HSE06+D3 gives PbRb2O3 [Cmc21] a computed lowest direct bandgap of 2.92 eV, a calculated density of 6.05 g/cm^3 and an energy above the lowest-energy combination of other phases of -41 meV atom⁻¹. In experiments on PbRb2O3 (Pnma), the density is 5.69 g/cm³ (directly measured, not X-ray density). DFT (r2SCAN) predicts that SnPd5Ge2 [I4/mcm] has a formation energy per atom of -0.4 eV/atom. r2SCAN+U gives Fe4PbSr6O10Br4Cl2(001) [P-4m2] an E_surf of 0.1 J/m². DFT (r2SCAN) predicts that Sb2O3 [Fd-3m] has a magnetization M of 0.0 μ_B/atom. DFT (r2SCAN) predicts that MnLaSbO [P4/nmm] (temperature: 300) has a 4-phonon to total scattering rate ratio for heat-carrying modes (phonon BTE, r2SCAN, 300 K) of 7.1 % and a Λ50 at room temperature (phonon BTE, r2SCAN) of 34.2 nm. DFT (r2SCAN) predicts that NbTaScCaO3N3(01-15) [R3] has an E_surf of 1.4 J/m². r2SCAN+rVV10 gives InLi2Sb [Fm-3m] a compression modulus of 35 GPa. HSE06+D3 gives SnBaS3 [Pnma] a computed band-gap energy of 1.7 eV.